GGA-PBEsol predicts that AlZnCuPd (F-43m) has a stiffness matrix element C44 of 88.12 GPa and a Poisson's ratio νH in the Hill approximation of 0.385.
PET-OMAD-S (machine-learned potential) predicts that BaNa2 (P6_3/mmc) has a stiffness matrix element C44 of 1.17 GPa, a Poisson's ratio νH in the Hill approximation of 0.389, a longitudinal sound velocity vl (polycrystalline) of 1.942 km s⁻¹, a transverse sound velocity vt of the polycrystalline aggregate of 0.828 km s⁻¹ and an elastic Debye temperature θD of 79.10 K.
MACE-MPA-0 (machine-learned potential) predicts that ZrSiNbN3 (P3m1) has a stiffness matrix element C44 of 139.2 GPa, a Poisson's ratio νH in the Hill approximation of 0.309, a longitudinal sound velocity vl (polycrystalline) of 8.124 km s⁻¹, a transverse sound velocity vt of the polycrystalline aggregate of 4.269 km s⁻¹ and an elastic Debye temperature θD of 649.0 K.
SevenNet-l3i5+D3(BJ) (machine-learned potential) gives ScYO2S (P4mm) a stiffness matrix element C44 of 12.96 GPa and a Poisson's ratio νH in the Hill approximation of 0.357.
PET-OMat-S (machine-learned potential) predicts that NiPtMo2 (P4/mmm) has a stiffness matrix element C44 of 156.8 GPa and a Poisson's ratio νH in the Hill approximation of 0.304.
SevenNet-l3i5 (machine-learned potential) predicts that GaNi2Hf2Sb (I-42d) has a stiffness matrix element C44 of 30.40 GPa, a highest phonon frequency at q = 0 for the cell used in the calculation of 231.3 cm⁻¹, a Poisson's ratio νH in the Hill approximation of 0.370, a longitudinal sound velocity vl (polycrystalline) of 4.339 km s⁻¹, a transverse sound velocity vt of the polycrystalline aggregate of 1.970 km s⁻¹ and an elastic Debye temperature θD of 250.9 K.
PET-OMAD-S (machine-learned potential) predicts that Al2AsSb (P3m1) has a stiffness matrix element C44 of 25.79 GPa, a Poisson's ratio νH in the Hill approximation of 0.280, an empirically predicted hardness HV of 4.437 GPa, a longitudinal sound velocity vl (polycrystalline) of 4.895 km s⁻¹, a transverse sound velocity vt of the polycrystalline aggregate of 2.705 km s⁻¹ and an elastic Debye temperature θD of 303.2 K.
MACE-MPA-0 (machine-learned potential) gives PdTaTi2 (P4/mmm) a stiffness matrix element C44 of 62.83 GPa and a Poisson's ratio νH in the Hill approximation of 0.368.